When a substitutional Bi impurity at the Se site (site 2 of 2) in RbSe in P31m (on 1 of 18 sublattice sites) is calculated with r²SCAN, the lattice parameter a is 9.406 angstrom, the unit-cell edge length c is 6.288 angstrom, the mean dopant–nearest-neighbour distance is 2.688 angstrom and the ΔV_atom/V_atom is 1.896 %.
When a (001)-oriented surface of V3Ni2 in I4/mmm (9.5 Å thick layer) is calculated with GGA-PBEsol, the surface energy γ is 3.3 J/m².